Simulation summary

monoclinic YBS3 (C2/m) (biaxially strained by +1.5% in the (001) plane) was studied in WC, where its calculated VBM–CBM gap equals 1.4 eV.

tetragonal ordered Hf0.5Zr1.5Pd3Ag (I4mm) was studied in HSEsol, where its density of states N(E) averaged over approximately E_F ± 0.4 eV equals 0.312 states/eV per atom and its Hf2Pd3Ag–Zr2Pd3Ag mixing energy (P4mm endmembers as reference) equals -0.817 meV atom⁻¹.